Calculated properties

crystal & case & theory & r(C-O) [Å] & length of the C-Ru bond to the substrate [Å] & Δz above the uppermost heavy atom of the adsorbate-free surface [Å] \\
\hline
bare (0001)-oriented ruthenium surface & C atom (bonded to O, and to Ru of the surface) of intact adsorbed CO, surface coverage 0.99 nm⁻² & r2SCAN+rVV10 & 1.15 & 1.88 & 2.0 \\